Simulation summary

Q: What does r2SCAN with half a core hole give for an O atom (neighbours Ga at 1.85 Å (which has 5 O), In at 2.05 Å (5 O), In at 2.05 Å (4 O)) in amorphous multicomponent oxide with In, Ga and Zn cations in a mole ratio of 4:1:1 (melt-quench model no. 2, without defects, 1 eV smearing, energy calibration from the experimental ZnO peak position) (remark: not checked against measurements; a learned potential made the glass)?
A: The σ_peak (O K-edge absorption, 1st of 2 peaks) is 1.01 Mb and the O K-edge XANES peak height (absolute cross section, 2nd of 2 peaks) is 1.36 Mb.

Task: estimate the r2SCAN meta-GGA result for Cu replacing Si in 4H-SiC (#186) (lowest formation energy configuration for each q) (remark: not checked against measurements).
Answer: Ω_rel at q = 0 3.1 Å^3, strain derivative of the formation energy in charge state 0 under tensile biaxial strain in the (001) plane -79 meV/% and formation energy change per unit tensile strain under [100] uniaxial stress, defect charge 0 -32 meV/%